Simulation summary

crystal, space group, system, theory, remark, result
silicon–hydrogen bond cleavage by the HF2⁻ ion in water for silicon modeled as a Si(SiH3)(OH)2-H cluster, -, "extra explicit waters: 3, etchant: 1 M, mechanism: associative", DLPNO-CCSD(T)/CBS//B3LYP-D4 plus ωB97M-V/SMD solvation, this method missed its lab check, "Gibbs energy change ΔG for forming the prereaction complex from the separated reactants at 25 °C 11.1 kJ mol⁻¹; Gibbs energy of activation Δ‡G for TS1 measured from the isolated reactants (formation of the Si-F bond, 25 °C) 55.5 kJ mol⁻¹; ΔG_IM relative to the sum of the isolated reactants (adduct intermediate, T = 25 °C) 28.0 kJ mol⁻¹; G(TS2) − G(separated reactants) for the Si–H bond-breaking and H-transfer step at 25 °C 53.3 kJ mol⁻¹; free energy of the product complex with respect to the isolated reactants at 25 °C -86.4 kJ mol⁻¹"
an extra Rb atom in amorphous Si3N4, -, Fermi level at mid-gap, DFT-r2SCAN, not checked against measurements; a learned potential made the glass; the guest binds to a flaw of the glass in some cells, most stable charge state 1 e
gas-phase reaction InMe2(OiPr) + NH3 → InMe(NH2)(OiPr) + CH4, -, -, transition-state theory on ωB97M(2)//PBE0-D3(BJ), not checked against measurements; the barrier from the reactants' complex may be much higher, "log10(k′/s⁻¹), with k′ the pseudo-first-order rate constant at 100 Pa co-reactant and 200 °C -8.3; log10(k′/s⁻¹), with k′ the pseudo-first-order rate constant at 100 Pa co-reactant and 300 °C -6.5; log10(k′/s⁻¹), with k′ the pseudo-first-order rate constant at 100 Pa co-reactant and 400 °C -5.2"
"H_i defect in amorphous Ga-Zn oxide, cation ratio Ga:Zn = 1:2", -, "E_F at the CBM, referenced to ½H2", DFT-r2SCAN, "a learned potential made the glass; the activation energy is too high, to judge by measurements", "standard deviation over samples of the minimum E_form plus long-range migration barrier, charge state +1 0.13 eV"
Pd5Cu5B2, F-43m, r2SCAN structure, LAK + Boltzmann transport with a constant mean free path, the same calculation in r2SCAN missed its lab check; may not be converged, weak-field ordinary Hall coefficient at 295 K -3.41 ×10⁻¹⁰ m³/C
a-InGaZnO4 (6.9 OH/nm²), -, "surface O atom (bonded to 2 Zn, and to Si of the adsorbate; 1.1 Å below the adsorbate-free surface's top heavy atom) beside intact adsorbed SiHCl3, at a coverage of 0.86/nm²", PBEsol ΔSCF on r²SCAN+rVV10 geometries, "its lab check passed, but had no case like this; one small patch, and a learned potential made the glass; the surface is metastable, as it has a lower form; at best metastable, as a reacted form is lower; a bond of the surface opens", "O 1s core-level binding energy (CLBE, from the surface's pre-adsorption vacuum level, aligned to one measured peak) 535.74 eV; O 1s BE shift from the substrate signal 1.09 eV"
Ta2C (tantalum hemicarbide), P-3m1, "W diffusion by exchange with a vacancy, substituting for Ta, as a complex with a vacant Ta site", DFT-r2SCAN, not checked against measurements; activation energies built on it missed their lab check, "migration barrier within the (001) plane 3.88 eV; upper bound on the barrier to 3D long-range migration, E_m 4.36 eV; highest saddle-point energy for solute jumps, relative to the most stable solute–vacancy pair 3.88 eV"
decomposition of surface-bound NH3 to surface-bound NH2 and H on Mo(110) with 12.5 coadsorbed CO per nm², -, supercell area of 1.12 nm², RPBE//rev-vdW-DF2, "the products may have a lower form, or attract", E_TS − E(separately adsorbed products) 0.87 eV
wurtzite CoO(0001) with 5.7 bridging OH per nm² (a model of native cobalt oxide), -, "reaction O-H* + Hf(NMe2)4 → O-Hf(NMe2)3* + HNMe2 (Hf(NMe2)4 = tetrakis(dimethylamido)hafnium) at a full inhibitor layer of acetylacetone (enol) (bound by Hacac + OH* → C5H7O2* + H2O; 2.8 per nm²), 1.40 nm² supercell, gas pressure 10 Pa", transition-state theory on rev-vdW-DF2//r²SCAN+rVV10, "not checked against measurements; from a constrained structure, not a true saddle; the true top may be higher; this method nearly closes the oxide's gap; with estimated vibrations", "Arrhenius parameter E_a for the rate constant from the adsorbed state at 250 °C 1.57 eV; log10(k/s⁻¹) from the adsorbed state at 250 °C -5.3; log10 k_r (reverse reaction, k_r in s⁻¹) at 250 °C 7.0; log10 of the reactive uptake coefficient at 250 °C -19.4"
bare W(110), -, "reaction Mo(CO)6 → Mo(CO)5* + CO* at a full inhibitor layer of thiophene (bound by thiophene → C4H4S*; 2.7 per nm²), less one molecule per cell,, 1.48 nm² cell", r²SCAN+rVV10, not checked against measurements; other bonds change too, "reaction energy with the products still adsorbed, referenced to the separated reactants -4.06 eV"
HfO2 on (110)-oriented GaAs, -, Ga atom (bonded to 4 As at 2.44 to 2.46 Å; 7.1 Å into the GaAs from the interface) in a stack, HSE06 ΔSCF, atoms' shifts narrowly missed their lab check; one small model of the interface, Ga 2p BE shift (reference: mean peak position inside the GaAs) 0.01 eV
an isolated pair of neutral Li and B atoms, -, "lowest electronic state found, spin-unrestricted", scalar-relativistic r²SCAN, -, mean-square total spin ⟨S²⟩ at a distance of 0.6 Å 2.02; mean-square total spin ⟨S²⟩ at a distance of 0.7 Å 2.03; mean-square total spin ⟨S²⟩ at a distance of 0.8 Å 2.04; mean-square total spin ⟨S²⟩ at a distance of 0.9 Å 2.06; mean-square total spin ⟨S²⟩ at a distance of 1 Å 2.07; mean-square total spin ⟨S²⟩ at a distance of 1.1 Å 2.08
amorphous In-Zn-O with In:Zn = 1:3, -, "O atom (bonded to 1 In and 3 Zn; 3.12 Å from the defect) at an O vacancy (charge 0; the missing O was bonded to 1 In and 3 Zn; nearest metals In at 1.7 Å, Zn at 1.8 Å, Zn at 1.9 Å, Zn at 2.3 Å and Zn at 3.4 Å)", DFT-r2SCAN, not checked against measurements; a learned potential made the glass; with the core hole its sign may differ, O 1s XPS binding energy shift (initial-state approximation) referenced to the mean of all O sites in the defect-free film -0.10 eV; initial-state ΔBE(O 1s) vs. the same atom without the defect 0.01 eV
gaseous Ta(iPr)Cl4, -, name: tetrachloro(isopropyl)tantalum, r²SCAN-D4//ωB97X-D3(BJ), not checked against measurements, VIE 9.55 eV; adiabatic ionization potential 8.15 eV; VEA 1.69 eV; electron affinity (adiabatic) 1.96 eV; negative-ion vertical detachment energy 2.20 eV
α-quartz silica, -, "Zr incorporated on the Si sublattice next to C incorporated on the Si sublattice, charge 0, C1 symmetry, local vibrational mode: the 3rd highest of 5, in a phonon gap", DFT-r2SCAN, the structure may be metastable in r2SCAN, kinetic energy distribution (KED) fraction for the C atom in the defect 0.32; normalized kinetic energy distribution (KED) weight in the mode for a neighboring O atom 1.42 Å away from the defect's C 0.13; fraction of the mode's kinetic energy on a nearby O atom (larger contribution of 2 such atoms) 0.12; mode kinetic energy fraction on the smaller contributor of 2 nearby O atoms 0.10; normalized kinetic energy distribution (KED) weight in the mode for a neighboring O atom 1.39 Å away from the defect's C 0.07; polar angle θ of the displacement relative to c (defect C) 73 degrees
w-AlN:B with B at 16.7% of cation sites, -, "(0001) film, ε_xx = ε_yy = -1%, single SQS cell (Al40B8N48)", r²SCAN+rVV10, -, "mean in-plane Born effective charge of Al (plane normal to c) 2.54 e; Z*_33(Al), mean, with axis 3 along c 2.70 e; mean in-plane Born effective charge of B (plane normal to c) 2.29 e; Z*_33(B), mean, with axis 3 along c 2.35 e; mean in-plane Born effective charge of N (plane normal to c) -2.50 e; Z*_33(N), mean, with axis 3 along c -2.64 e"
amorphous 2:2:1 indium-gallium-zinc oxide, -, "O atom (bonded to 3 In and 1 Ga; 3.07 Å from the defect) at interstitial H (charge -1; as H on metal; nearest metals In at 1.8 Å, Ga at 1.9 Å, Zn at 3.3 Å, In at 3.4 Å and In at 3.4 Å)", DFT-r2SCAN, such values missed their lab check; a learned potential made the glass; usually not the lowest form at this charge; includes a lasting rearrangement of the glass, oxygen-17 quadrupolar coupling C_Q -2.39 MHz; asymmetry parameter η of the electric field gradient tensor 0.66
rupture of the Si–N linkage upon NH2O⁻ attack on SiF3–NHSiH3 (a molecular model of silicon nitride) in aqueous media, -, "extra explicit waters: 3, etchant: 1 M, mechanism: associative", r²SCAN-D4/SMD//B3LYP-D4, "this method missed its lab check; in ωB97M-V/SMD it lies below a neighboring minimum, so is no barrier from that side", TS4 Gibbs energy ΔG referenced to the separate reactants at 25 °C (transfer of hydrogen) -38.6 kJ mol⁻¹; Gibbs free energy of TS5 (H transfer) relative to the separated reactants at 25 °C -56.3 kJ mol⁻¹
anatase-phase TiO2 with 1 Mg substituted for Ti and 1 O atom removed in a cell of 8 formula units, -, "most stable arrangement identified, unstressed, Cm (No. 8), ideal anatase frame with a ≤ b, mechanically clamped monodomain at 0 K", r²SCAN+rVV10 with PBEsol's Born charges and ε∞, "this method missed its lab check; the anatase cell is probably only metastable; seems to include a switch that may be irreversible; the cell is polar, so this may be a frozen ferroelectric's response", "differential permittivity along b averaged over fields from −1 to +1 MV/cm 81.6; b-axis induced polarization at E = 1 MV/cm (stiffer bias polarity) 3.78 μC/cm²; stored energy density ∫E dP from 0 to 1 MV/cm along b, on the stiffer side of the P–E curve 1.70 J/cm³; change in polarization on applying 1 MV/cm along the softer of the ±b directions 10.50 μC/cm²; ESD at 1 MV/cm along b (softer bias polarity) 3.93 J/cm³"
sinoite (disilicon dinitride oxide), -, K incorporated on the Si sublattice, DFT-HSE06, -, "PL FWHM (300 K, hole capture, initial charge -3) 0.68 eV"
"AlMe3 adsorbed on bare WC(0001), ending in W", -, "molecular adsorption, coverage 1.14 nm⁻²", vdW-DF2, "the same calculation in r2SCAN+rVV10 missed its lab check; counts from the monomer, though the vapour can be largely dimers; at best metastable, as a reacted form is lower in r2SCAN+rVV10", binding energy to the surface (negative if bound) -1.02 eV
titanium tin carbide MAX phase, P63/mmc, "J ∥ [-12-10] on (10-11), single crystal, Fuchs-Sondheimer-type diffuse surfaces with p = 0", r²SCAN + a Boltzmann size-effect model, not checked against measurements; its bulk resistivity comes from a calculation that missed its lab check, "line resistivity at 295 K (5 nm CD, aspect ratio 1) 26.4 μΩ-cm; line resistivity at 295 K (10 nm CD, aspect ratio 1) 18.6 μΩ-cm; line resistivity at 295 K (20 nm CD, aspect ratio 1) 14.6 μΩ-cm"
L12 TaIr3, Pm-3m, -, DFT-PBEsol, not checked against measurements, "G/A (ballistic) across (001) 0.597 ×10¹⁵ S/m²; G/A (ballistic) across (110) 0.566 ×10¹⁵ S/m²; G/A (ballistic) across (111) 0.578 ×10¹⁵ S/m²; mean ballistic G/A, averaged over all planes 0.580 ×10¹⁵ S/m²"
"H–Si(100)-2×1 (two H per dimer, one on each Si)", -, "ordered monolayer of the alkyne C14H26 (Si-H* + R-C≡CH → Si-CH=CHR*, R = dodecyl), surface density 3.38 molecules per nm², 2 in each cell", optB88-vdW on rev-vdW-DF2 geometries, this kind of calculation missed its lab check; such changes were mostly too negative, coating-induced vacuum level shift without band bending -0.85 eV